Simulation summary

[HSE06] Ru3Zn (space group P4/mmm): bulk modulus B0 = 250 GPa
[r2SCAN] MgCoNi2C (space group P4/mmm): ρλ along the c-axis = 9.279 10⁻¹⁶ Ω m²
[SCAN] TaNb3 (space group P2/m): N(E) within ~0.2 eV of EF = 1.448 states/eV per atom, mean Fermi speed = 4.211 10⁵ m/s
[r2SCAN] Bi4TeSO12 (space group C222): crystallographic density Dx = 7.814 g/cm3, ⟨dNN⟩ = 1.949 Å, lattice parameter a = 5.687 Å, unit-cell parameter b = 15.53 Å, unit-cell edge length c = 5.716 Å, mean interatomic distance between tellurium and its 4 nearest neighbouring atoms = 1.825 Å
[r2SCAN] AuAlSSe (space group I212121): crystallographic density Dx = 6.199 g/cm3, ⟨dNN⟩ = 2.347 Å, lattice parameter a = 5.584 Å, unit-cell parameter b = 5.860 Å, unit-cell edge length c = 10.97 Å, avg. NN distance at the Au site (4 neighbors) = 2.621 Å
[PBEsol] CdZn4S4Se (space group R3m): formation energy = -0.73 eV atom⁻¹
[rigid-ion Morse (force field)] MgGeO3 (space group C2/m): Voigt–Reuss–Hill shear modulus = 66.73 GPa, VRH Young's modulus = 169.7 GPa, Voigt-Reuss-Hill Poisson ratio ν_VRH = 0.272, isotropic aggregate VP = 6.997 km s⁻¹, transverse elastic wave velocity in the polycrystal = 3.919 km s⁻¹, Debye temperature derived from elastic moduli = 582.6 K [observed: MgGeO3 (ilmenite structure, R-3): longitudinal speed of sound = 7.97 km/s (polycrystal), transverse speed of sound = 4.21 km/s (polycrystal)]
[r²SCAN+D3(BJ)] K3VO8 (space group I-42m): cell volume per atom = 13.9 Å3/atom
[PBEsol] MgAsO3 (space group R-3): hole effective mass (harmonic mean over directions) = 2.078 m0, Voigt–Reuss–Hill shear modulus = 90.11 GPa, VRH Young's modulus = 228.7 GPa, elastic stiffness constant C11 = 300.7 GPa, elastic stiffness constant C12 = 114.6 GPa
[PBEsol] Zr4CN3 (space group Pm): electron-phonon resistivity at 300 K = 47.9 uOhm cm
[HSE06] Mg2La2CuAgP4 (space group Cm): mean interatomic distance between copper and its 4 nearest neighbouring atoms = 2.542 Å, mean interatomic distance between silver and its 4 nearest neighbouring atoms = 2.630 Å
[r2SCAN] La4Pt4SbP3 (space group Imm2), on the lattice of La4Pt4SbAs3: ⟨dNN⟩ = 2.725 Å, avg. NN distance at the P site (3 neighbors) = 2.512 Å
[r²SCAN+SOC] YSbS3 (space group P21/m): formation energy = -1.34 eV atom⁻¹
[r2SCAN] Ti2CrMo3 (space group R-3m): cell volume per atom = 15.9 Å3/atom
[PBEsol] NbNiCu2 (space group P4mm): formation energy = -0.02 eV atom⁻¹
[r²SCAN+D3(BJ)] ZrPt2SSe5 (space group P3m1), +1.5% [0001] uniaxial strain: cell volume per atom = 22.1 Å3/atom
[DD-RSH-CAM] Ba2Ca2SiGeTe8 (space group Pm): calculated energy band gap = 1.45 eV
[PET-MAD-S 1.6 (machine-learned potential)] Ba2GaVO6 (space group Fm-3m): min. optical phonon freq. at Γ (imag. as negative) = 109.4 cm-1
[r2SCAN] NaLaVO4 (space group P4/nmm), -2.25% [001] uniaxial strain (remark: not the ground state): net spin moment = 0.14 μB per atom
[HSE06] Zn3Cd2In2S8 (space group F222), -3.6% biaxial strain in the (001) plane, other dimensions held (remark: without LO-TO splitting): highest optical phonon frequency at Γ = 357 cm-1
[HSE06] SrPtO3 (space group Imma): min. optical phonon freq. at Γ (imag. as negative) = 103.2 cm-1
[r²SCAN+D3(BJ)-ATM] LaAuInGe2 (space group I-4m2): cell volume per atom = 22.1 Å3/atom
[r2SCAN] W3P2N (space group R32): N(E) within ~0.4 eV of EF = 0.494 states/eV per atom, E_mix (ref. WN and WP, both P-6m2) = 230.6 meV/atom
[r2SCAN] RhCuAl6 (space group Fm-3m): crystallographic density Dx = 4.707 g/cm3, ⟨dNN⟩ = 2.736 Å, lattice parameter a = 7.738 Å, avg. NN distance at the Rh site (12 neighbors) = 2.736 Å